crystal, case, functional, remark, adsorption energy before reaction (negative if bound) [eV], reaction energy (from the separated reactants to the product) [eV]
bare (11-20) face of AlN, "reaction AlCl3(g) → AlCl2* + Cl* (dissociative adsorption; AlCl2 goes to the N atom and Cl to the Al atom) at two bonded surface atoms (bare Al and bare N), simulation box cross-sectional area: 1.07 nm2", rev-vdW-DF2//r2SCAN+rVV10, not checked against measurements, -3.56, -2.37